First-principles data

Within r2SCAN, CoHf2SrP4 [P3m1] is found to have a formation energy from the elements of -1.1 eV per atom. Within r2SCAN, Al2Be7CoFe2 [R-3m] is found to have a cell volume per atom of 9 Å^3/atom. Mn17Li13O40 [P-1] was studied in r2SCAN+U, where its formation energy from the elements equals -2.1 eV per atom. ordered MgAl2Zr0.5Ti0.5N4 [P1] was studied in r2SCAN, where its rigidity modulus equals 83 GPa and its Young's modulus equals 214 GPa.